First-principles data

With r²SCAN-L, we obtain for the neutral manganese vacancy in Ba₂IrMnO₆ (Fm3̄m) (40-atom cell) (remark: doubtful: the cells may be in different spin or electronic states, so their differences needn't come from the stated change) a density of states within about 0.4 eV of the Fermi energy of 0.459 states/eV per atom, a spin polarisation in the vicinity of the Fermi level of 46.77 % and a total spin moment m_s of the cell of 19.64 Bohr magnetons.